Computed values

r2SCAN+U gives Ca₄Fe₃CrO₁₀ (P2₁/c, #14) a maximum integrated spin magnetization within an atomic sphere of 3.92 μB, an average spin splitting in the highest 1 eV of occupied states of 0.008 eV, an average spin splitting in the lowest 1 eV of unoccupied states of 0.008 eV and an energy change from the most favourable altermagnetic order to the most favourable competing order of 8.5 meV per magnetic atom.
r2SCAN+U+rVV10 gives Rb3CoCl5 (I4/mcm) a maximum integrated spin magnetization within an atomic sphere of 2.57 μB.
r²SCAN gives CoRuZnGa (I4̄m2, #119) a maximum integrated spin magnetization within an atomic sphere of 1.68 μB.
r2SCAN+U+rVV10 predicts that In₂CrF₅ (C2/m, #12) has a maximum integrated spin magnetization within an atomic sphere of 2.40 μB.
r2SCAN+rVV10 predicts that CsCdCmTe₃ (Cmcm, #63) has a maximum integrated spin magnetization within an atomic sphere of 6.84 μB and an energy change from the most favourable altermagnetic order to the most favourable competing order of -3.6 meV per magnetic atom.
r2SCAN+U gives In3CrO6 (P21/c) a maximum integrated spin magnetization within an atomic sphere of 2.42 μB and an energy change from the most favourable altermagnetic order to the most favourable competing order of -0.6 meV per magnetic atom.
r2SCAN+U+rVV10 gives MgVBr₄ (P2/m, #10) a maximum integrated spin magnetization within an atomic sphere of 2.58 μB.
r²SCAN predicts that Cr₂MnIrN (Pmm2, #25) has a maximum integrated spin magnetization within an atomic sphere of 3.00 μB.